DFT results

r2SCAN meta-GGA run on AgZn6Ga8 [R-3, #148] finished: Ag-4d N(EF) per eV per Ag atom = 0.078, Zn-3d N(EF) per eV per Zn atom = 0.012, Ga-4s N(EF) per eV per Ga atom = 0.11, Ga-4p N(EF) per eV per Ga atom = 0.36
r2SCAN+rVV10 run on Ag5Os2Cl12 [P-1, #2] finished: Ag-4d N(EF) per eV per Ag atom = 0.25, Os-5d N(EF) per eV per Os atom = 0.94, Cl-3p N(EF) per eV per Cl atom = 0.21
r2SCAN meta-GGA run on TaNbGaB [P-3m1, #164] finished: Ta-5d N(EF) per eV per Ta atom = 0.36, Nb-4d N(EF) per eV per Nb atom = 0.38, Ga-4s N(EF) per eV per Ga atom = 0.006, Ga-4p N(EF) per eV per Ga atom = 0.11, B-2p N(EF) per eV per B atom = 0.022
r2SCAN meta-GGA run on HfTiNi2Cu2Al2 [P-4m2, #115] finished: Hf-5d N(EF) per eV per Hf atom = 0.70, Ti-3d N(EF) per eV per Ti atom = 0.81, Ni-3d N(EF) per eV per Ni atom = 0.45, Cu-3d N(EF) per eV per Cu atom = 0.15, Al-3p N(EF) per eV per Al atom = 0.25
r2SCAN meta-GGA run on Ni2Zn3In [P6/mmm, #191] finished: Ni-3d N(EF) per eV per Ni atom = 0.66, Zn-3d N(EF) per eV per Zn atom = 0.010, In-5s N(EF) per eV per In atom = 0.12, In-5p N(EF) per eV per In atom = 0.47
r2SCAN meta-GGA run on Ca2Ir4ZnGa3 [P-4m2, #115] finished: Ca-3d N(EF) per eV per Ca atom = 0.15, Ir-5d N(EF) per eV per Ir atom = 0.45, Zn-3d N(EF) per eV per Zn atom = 0.012, Ga-4s N(EF) per eV per Ga atom = 0.057, Ga-4p N(EF) per eV per Ga atom = 0.28
r2SCAN meta-GGA run on ScMgPdAu [F-43m, #216] finished: Sc-3d N(EF) per eV per Sc atom = 0.96, Pd-4d N(EF) per eV per Pd atom = 0.17, Au-5d N(EF) per eV per Au atom = 0.076
r2SCAN meta-GGA run on La4YMg3 [P4/mmm] finished: La-5d N(EF) per eV per La atom = 1.05, La-4f N(EF) per eV per La atom = 0.097, Y-4d N(EF) per eV per Y atom = 0.77